First-principles data

With PBE+D3, we obtain for a (010)-oriented film of disilicon dinitride oxide (Si2N2O) (thickness t ≈ 8 Å) a CBM depth below vacuum of 3.5 eV.
In experiments on SnO2 (P42/mnm), the electron affinity is 4.5 eV. With PBE+D3(BJ), we obtain for the (100) surface of rutile SnO2 (P42/mnm) (4.8 Å film) a CBM depth below vacuum of 6.3 eV.
Calculations on the ordered Mg0.5Cd0.5Te(11-20) surface (P3m1) (4.6 Å thick layer) with HSE06@PBE yield a CBM depth below vacuum of 3.0 eV.
Calculations on the (110) surface of CaCrO4 (I41/amd) (7.8 Å film) with B3LYP (remark: doubtful) yield a CBM depth below vacuum of 4.8 eV.
Calculations on a (0001)-oriented surface of silver copper oxide AgCu3O2 (R-3m) (12.3 Å thick layer) with PBE yield a CBM depth below vacuum of 4.5 eV.
With LDA, we obtain for a (100)-oriented surface of indium scandium oxide InScO3 (C2/m) (23.0 Å thick layer) a CBM depth below vacuum of 4.3 eV.
Calculations on the ordered Sn0.5Si0.5O2(010) surface (Cmmm) (6.4 Å thick layer) with PBE yield a CBM depth below vacuum of 5.7 eV.
Calculations on the MgZn4SSe4(11-20) surface (R3m) (4.0 Å thick layer) with PBE yield a CBM depth below vacuum of 3.4 eV.
Calculations on a (11-20)-oriented surface of lanthanum silver fluoride LaAgF4 (R-3m) (4.1 Å thick layer) with PBEsol+D3(BJ) yield a CBM depth below vacuum of 3.0 eV.
With r2SCAN, we obtain for the ordered Ga0.5Al0.5P(11-20) surface (P3m1) (9.6 Å thick layer) a CBM depth below vacuum of 3.8 eV.
With AM05, we obtain for a (001)-oriented film of Zr2N2O (around 8 Å in thickness, indices relative to the ordered structure's axes) a CBM depth below vacuum of 3.6 eV.
With LDA, we obtain for a sheet of MoSSe (Pnma) (2 layers) a CBM depth below vacuum of 4.3 eV.